Computed values

HgPo (100) with a TaNi2 (001) overlayer; r²SCAN+rVV10; ideal work of separation: 3.00 J/m2; shortest nearest-neighbour distance across the interface: 2.75 Å; work function of TaNi2 minus that of HgPo: 0.57 eV
Pm-3m K3AuO(110) on R-3c AlF3(01-12); r²SCAN+rVV10; ideal work of separation: 0.27 J/m2; shortest nearest-neighbour distance across the interface: 2.59 Å; dipole potential step across the interface: -2.08 eV
Au(111) on CeO2(110) (fluorite structure); r²SCAN+rVV10 (remark: this method failed a lab check: a work of adhesion's change between two substrates); ideal work of separation: 0.82 J/m2; adhesion work (no more than twice the surface energy of the metal): 0.82 J/m2; Young contact angle θY: 109 °
InVO4 (010) with a Zr (0001) overlayer; r²SCAN+rVV10 (remark: this method failed a lab check: work of separation); ideal work of separation: 4.04 J/m2
TiNiSn (110) with a HoTl (110) overlayer; r²SCAN+rVV10 (remark: this method failed a lab check: work of separation); ideal work of separation: 2.54 J/m2
VN (100) with a ZrTe (10-10) overlayer; r²SCAN+rVV10; ideal work of separation: 0.59 J/m2; shortest nearest-neighbour distance across the interface: 3.10 Å; work function of ZrTe minus that of VN: 0.89 eV
interface between Al3Sc (111) and ε-TaN-type TaN (10−11); r²SCAN+rVV10 (remark: this method failed its lab check); ideal work of separation: 2.73 J/m2; adhesion work (no more than twice the surface energy of the metal): 2.73 J/m2; Young contact angle θY: 35 °
interface between Rh (001) and tetragonal zirconia-type ZrO2 (001); r²SCAN+rVV10 (remark: this method failed a lab check: a work of adhesion's change between two substrates); ideal work of separation: 1.79 J/m2; adhesion work (no more than twice the surface energy of the metal): 1.79 J/m2; Young contact angle θY: 115 °
P21/m ZrTe3(10-1) on P63cm YInO3(11-20); r²SCAN+rVV10 (remark: this method failed a lab check: work of separation); ideal work of separation: 0.73 J/m2
Cmcm ZrTe5(010) on P63/mmc Mo2GaC(0001); r²SCAN+rVV10; ideal work of separation: 1.96 J/m2; shortest nearest-neighbour distance across the interface: 2.60 Å; work function of ZrTe5 minus that of Mo2GaC: -0.11 eV
V3Sn (100) with an ErMg (100) overlayer; r²SCAN+rVV10; ideal work of separation: 2.86 J/m2; shortest nearest-neighbour distance across the interface: 2.64 Å; work function of ErMg minus that of V3Sn: -0.63 eV
P4/nmm BaHI(001) on P63/mmc BN(0001); r²SCAN+rVV10; ideal work of separation: 0.23 J/m2; shortest nearest-neighbour distance across the interface: 3.58 Å; dipole potential step across the interface: 0.19 eV
Cm ScAl3N4(010) [wurtzite (11-20)] on Pnma Ca2SiO4(010); r²SCAN+rVV10; ideal work of separation: 1.57 J/m2; shortest nearest-neighbour distance across the interface: 1.79 Å; dipole potential step across the interface: 1.02 eV
I4mm BaSrTi2O6(110) [perovskite (100)] on I-42d ZnGeAs2(100); r²SCAN+rVV10; ideal work of separation: 1.20 J/m2; shortest nearest-neighbour distance across the interface: 1.79 Å; dipole potential step across the interface: 0.03 eV
GeAsSe (001) with a P2O5 (100) overlayer; r²SCAN+rVV10; ideal work of separation: 0.12 J/m2; shortest nearest-neighbour distance across the interface: 2.97 Å; dipole potential step across the interface: 0.00 eV
ScBO3 (10-11) with a rhombohedral Al2O3 (01-12) overlayer; r²SCAN+rVV10; ideal work of separation: 1.58 J/m2; shortest nearest-neighbour distance across the interface: 1.86 Å; dipole potential step across the interface: 0.12 eV
SrBr2 (001) with a MgS (100) overlayer; r²SCAN+rVV10; ideal work of separation: 0.40 J/m2; shortest nearest-neighbour distance across the interface: 2.46 Å; dipole potential step across the interface: -0.02 eV
AgAlS2 (103) with a fcc Co (100) overlayer; r²SCAN+rVV10 (remark: this method failed a lab check: work of separation); ideal work of separation: 1.83 J/m2
Sb2Te (0001) with a Cr3C (010) overlayer; r²SCAN+rVV10; ideal work of separation: 2.78 J/m2; shortest nearest-neighbour distance across the interface: 2.59 Å; work function of Cr3C minus that of Sb2Te: 0.13 eV
P63/mmc Pr(0001) on F-43m BP(111)B; r²SCAN+rVV10 (remark: this method failed a lab check: work of separation); ideal work of separation: 3.24 J/m2
P63/mcm Y5Ge3(0001) on P63/mmc WSe2(0001); r²SCAN+rVV10 (remark: this method failed a lab check: work of separation); ideal work of separation: 0.96 J/m2
Ge (100) with a NdZn (100) overlayer; r²SCAN+rVV10 (remark: this method failed a lab check: work of separation); ideal work of separation: 2.41 J/m2
interface between Cu (111) and Pt2Si (100); r²SCAN+rVV10; ideal work of separation: 3.13 J/m2; adhesion work (no more than twice the surface energy of the metal): 3.13 J/m2; Young contact angle θY: 46 °; interfacial separation: 2.10 Å
SrSnO3 (010) with a PdHg (101) overlayer; r²SCAN+rVV10 (remark: this method failed a lab check: work of separation); ideal work of separation: 1.12 J/m2